Calculated properties

With r2SCAN meta-GGA, we obtain for AlInSr2O5 (Cmc21, No. 36) an electron effective mass of 0.37 m_e.